Simulation summary

With PBEsol, we obtain for Sc<sub>2</sub>As (10-10) (#189) (6.3 Å thick layer) an E<sub>vac</sub> − E<sub>F</sub> of 3.51 eV.

With HSE06, we obtain for a (100)-cut slab of dinickel silicide (approximately 8 Å thick) an E<sub>vac</sub> − E<sub>F</sub> of 4.81 eV.

With PBEsol, we obtain for BaRhIrSn<sub>2</sub> (100) (#129) (4.6 Å thick layer) an E<sub>vac</sub> − E<sub>F</sub> of 3.39 eV.

With r2SCAN+SOC, we obtain for TiRu<sub>4</sub>Ge<sub>3</sub> (100) (#139) (10.6 Å thick layer) an E<sub>vac</sub> − E<sub>F</sub> of 4.73 eV.

With SOGGA, we obtain for the (10-10) surface of Hf6AuAs2 (P-62m) (6.4 Å film) an E<sub>vac</sub> − E<sub>F</sub> of 3.91 eV.

Calculations on the (11-20) surface of Ti2SnN (R3m) (9.2 Å film) with PBEsol yield an E<sub>vac</sub> − E<sub>F</sub> of 3.69 eV.

Calculations on the (001) surface of Ta2Mn (I4/mmm) (19.3 Å film) with LDA yield an E<sub>vac</sub> − E<sub>F</sub> of 4.56 eV.

With HSE06, we obtain for V<sub>3</sub>Mo<sub>3</sub>Al (010) (#2) (11.3 Å thick layer) an E<sub>vac</sub> − E<sub>F</sub> of 4.12 eV.

Calculations on the (11-20) surface of NiCo2Ge2 (P-6m2) (5.8 Å film) with PBEsol (remark: not the ground state) yield an E<sub>vac</sub> − E<sub>F</sub> of 4.89 eV.

With HSE06, we obtain for a (111)-cut slab of SrTl<sub>3</sub> (thickness ~8 Å, La replacing the outermost Sr atoms) an E<sub>vac</sub> − E<sub>F</sub> of 3.43 eV.

With vdW-DF2, we obtain for a 2D sheet of PbZnSe<sub>2</sub> (#186) (2 ML) (remark: doubtful: the k-mesh, or the interpolation on it, may be too coarse) an E<sub>vac</sub> − E<sub>F</sub> of 2.56 eV.

With HSE06, we obtain for a (11-20)-cut slab of MgSc<sub>2</sub>Au<sub>4</sub>In (approximately 12 Å thick, {110} in cubic notation, with gallium replacing the outermost indium) an E<sub>vac</sub> − E<sub>F</sub> of 3.95 eV.